GaTa (Cmmm), +3% uniaxial strain parallel to [010]; MACE-MPA-0 (machine-learned potential); E(ε) − E(0): 2.660 meV/atom; uniaxial stress (+ tensile, − compressive): 1.951 GPa
δ-titanium hydride, -1.2% uniaxial strain parallel to [111]; PET-MAD-S 1.6 (machine-learned potential); E(ε) − E(0): 0.322 meV/atom; uniaxial stress (+ tensile, − compressive): -1.184 GPa
TaSiC2 (P3m1), +0.5% biaxial strain in the (10-10) plane; SevenNet-l3i5 (machine-learned potential); E(ε) − E(0): 0.626 meV/atom; average in-plane stress (tensile positive): 1.613 GPa
SnSi2 (Imm2), +1.12% shear strain between [010] and [001]; GFN1-xTB (tight binding); E(ε) − E(0): 0.369 meV/atom; τ_shear: 0.417 GPa
wurtzite magnesium telluride, -3.6% (0001) biaxial strain; PBEsol; E(ε) − E(0): 16.70 meV/atom; average in-plane stress (tensile positive): -2.276 GPa
YCr5Fe7 (Imm2), (001)-plane biaxial strain: +2%, cell clamped out of plane; PET-OMat-S (machine-learned potential); E(ε) − E(0): 9.844 meV/atom; average in-plane stress (tensile positive): 6.180 GPa
wurtzite gallium phosphide (P6_3mc), +2% (0001) biaxial strain; PBEsol; E(ε) − E(0): 9.832 meV/atom; average in-plane stress (tensile positive): 3.597 GPa
ordered AgTa0.5Nb0.5O3 (R3), (11-20)-plane biaxial strain: +2.4%, cell clamped out of plane; CHGNet 0.3.0 (machine-learned potential); E(ε) − E(0): 9.829 meV/atom; average in-plane stress (tensile positive): 4.519 GPa
Zr3Al3C5 (P6_3/mmc), +3% strain along the [0001] axis, no transverse cell relaxation; SevenNet-l3i5 (machine-learned potential); E(ε) − E(0): 10.13 meV/atom; uniaxial stress (+ tensile, − compressive): 8.542 GPa
In7NP6 (Imm2), [010]–[001] shear strain: +1.2%; LDA; E(ε) − E(0): 0.490 meV/atom; τ_shear: 0.558 GPa
Co4Pd (Cmcm), -3% uniaxial strain parallel to [100]; MEAM (force field); E(ε) − E(0): 11.79 meV/atom; uniaxial stress (+ tensile, − compressive): -10.92 GPa
SnGe3Si8 (P3m1), +2.4% biaxial strain in the (0001) plane; MACE-MPA-0 (machine-learned potential); E(ε) − E(0): 12.52 meV/atom; average in-plane stress (tensile positive): 3.596 GPa
ordered Ta0.5Nb0.5P (Pc), +1% (001) biaxial strain; PET-OMat-S+D3(BJ) (machine-learned potential); E(ε) − E(0): 4.070 meV/atom; average in-plane stress (tensile positive): 4.023 GPa
low quartz (silica), -1.2% (10-10) biaxial strain; PET-MAD-S 1.6 (machine-learned potential); E(ε) − E(0): 1.076 meV/atom; average in-plane stress (tensile positive): -1.158 GPa
h-boron nitride (P6_3/mmc), -0.75% (0001) biaxial strain; rev-vdW-DF2; E(ε) − E(0): 3.609 meV/atom; average in-plane stress (tensile positive): -8.428 GPa
brookite titanium dioxide, -1.5% uniaxial strain parallel to [010]; SevenNet-l3i5 (machine-learned potential); E(ε) − E(0): 1.255 meV/atom; uniaxial stress (+ tensile, − compressive): -2.434 GPa